Computed values

Calculations on the reaction N2H4* → NH2NH* + H* on Ru(0001) precovered with 1.3 cod per nm² (1.59 nm² cell, cod: 1,5-cyclooctadiene) with harmonic transition-state theory on r2SCAN+rVV10//rev-vdW-DF2 (remark: the same calculation in rev-vdW-DF2 missed its lab check on clean surfaces' barriers; any barrier to entering the layer is left out) yield a log10 γ (reaction probability per gas-phase collision with the surface, no blocking by the layer, 300 °C) of 0.0. Calculations on Si substituting for Al adjacent to interstitial O (Si(Al)–Oᵢ) in alpha-Al₂O₃ (charge -1, C1 symmetry, atom: the defect's Si, with 6 O as neighbours) with r2SCAN yield an Einstein frequency along the stiffest axis (all other atoms fixed) of 662 cm-1, a middle principal Einstein frequency of the atom with the rest of the lattice held fixed of 512 cm-1 and a ν̃_E (softest axis, all other atoms fixed) of 465 cm-1. Calculations on B substituting for C adjacent to Ge substituting for Si (BC–GeSi) in 4H-SiC (P6₃mc) (lowest-energy configuration for each charge state) with r2SCAN (remark: not checked against measurements) yield a V_rel (q = 0) of 7.6 Å³, a biaxial strain coefficient of the formation energy, (001) plane, tensile strain positive, charge state q = 0 of -156 meV/%, a strain derivative of the defect formation energy for uniaxial stress along [100] (tensile strain positive), charge state 0, minimum over defect orientations of -102 meV/% and a rate of change of the formation energy with uniaxial-stress tensile strain along [100], q = 0, highest value over orientations of -9 meV/%. Calculations on Mo substituting for Ga (MoGa) in cubic ordered Ga₀.₈₇₅Al₀.₁₂₅As (F-43m) (ordered alloy, Wyckoff position 4a, coordinated by 4 As at an average distance of 2.46 Å) with DD-RSH-CAM yield a nearest-neighbour Mo–As distance, charge state +1 of 2.45 Å, a displacement of Mo from the lattice site in charge state +1 of 0.07 Å, a nearest-neighbour Mo–As distance, charge state 0 of 2.48 Å, a displacement of Mo from the lattice site in charge state 0 of 0.07 Å, a nearest-neighbour Mo–As distance, charge state -1 of 2.42 Å and a displacement of Mo from the lattice site in charge state -1 of 0.02 Å. Calculations on an O atom (bonded to 1 In and 2 Ga at 1.89 to 2.04 Å) in non-crystalline In–Ga–Zn oxide with [In]:[Ga]:[Zn] = 1:4:1 (quenched structure 3, no defects) with r2SCAN with semicore states (remark: such values missed their lab check; a learned potential made the glass) yield a ¹⁷O quadrupolar coupling constant C_Q of 6.14 MHz. With r2SCAN+rVV10, we obtain for anatase TiO2 with 4 P for Ti and 1 Ti vacancy in 16 formula units (lowest arrangement found, stress-free, space group P1, the ideal anatase cell's axes a ≤ b) (remark: not checked against measurements) an a-axis length of 3.746 Å, a unit-cell dimension b of 3.995 Å, a c-axis lattice constant of 9.599 Å, a volume per formula unit of 35.91 Å³ and a largest cell-angle deviation Δθ_max from 90° of 0.7 deg. With r2SCAN ΔSCF on r2SCAN+rVV10 geometries, we obtain for a surface Cu atom (bonded to O, and to C of the adsorbate; 0.7 Å below the adsorbate-free surface's top heavy atom) beside reacted SiMe3Cl (split into C3H9Si (on Cu and O) and Cl (on Cu)) on clean Cu₂O(111) surface (adsorbate coverage of 0.81 per nm²) (remark: its lab check passed, but had no case like this; another termination may be more stable; the surface is metastable, as it has a lower form; includes a rearrangement of the slab; other products may be lower; less sure for a transition metal in a compound) an EB(Cu 2p3/2) − EB(substrate Cu 2p3/2) of 0.38 eV, an initial-state contribution to the Cu 2p3/2 core-level shift relative to the substrate peak of -0.41 eV and a final-state contribution to the Cu 2p3/2 core-level shift relative to the substrate peak of 0.79 eV. Calculations on hexagonal Co (P6₃/mmc) (pure shear stress on the (11-22) plane in the [11-2-3] direction) with r2SCAN (remark: the same calculation in PBEsol missed its lab check; the functionals may not fail in the same way; this functional wrongly puts hcp cobalt above fcc, which may make its peak early; the crystal gives way abruptly) yield an ideal shear strength (first maximum of the true stress) of 3.46 GPa. Calculations on the reaction HCOOH* → HCO* + OH* on Rh(211) precovered with 2.8 CH2CHCH2 per nm² (1.07 nm² cell) with rev-vdW-DF2 (remark: this method missed its lab check on clean surfaces' barriers; the layer rearranges into a higher form than its reference, and a lower one may exist) yield a transition-state energy relative to the adsorbed reactant of 0.53 eV and a TS energy shift, covered minus clean surface, gas-referenced of 0.29 eV. Calculations on heavily doped InSb (F-43m) with 3.12% substitution of In by Hg ([Hg] = 4.5×10²⁰ cm⁻³) (non-SOC calculation, ordered array of charge-neutral dopants, undoped r2SCAN+rVV10 cell parameters) with TASK on r2SCAN geometries (remark: not checked against measurements) yield a hole–dopant scattering potential (rms matrix element × cell volume) for states 0.48 Å⁻¹ apart and 0.25 eV from the band edge of 84 eV Å³. Calculations on gaseous C6H5F (name: fluorobenzene) with binary-encounter-Bethe (BEB) theory on G0W0 levels//ωB97X-D3(BJ) (remark: not checked against measurements) yield a total electron ionization cross section at 10 eV of 0.136 Å², a total electron ionization cross section at 12 eV of 0.724 Å², a total electron ionization cross section at 15 eV of 1.93 Å², a total electron ionization cross section at 20 eV of 4.68 Å², a total electron ionization cross section at 30 eV of 9.17 Å² and a total electron ionization cross section at 50 eV of 13.1 Å². Calculations on H* on Ir(211) at an acac* precoverage of 1.6 nm⁻² (1.82 nm² cell, acac: acetylacetonate) with optB88-vdW//rev-vdW-DF2 (remark: the same calculation in rev-vdW-DF2 missed its lab check on clean surfaces; the layer has a lower arrangement that the search missed; the search may have missed a lower arrangement of the layer) yield a formation energy referenced to gas-phase H₂ of -0.69 eV.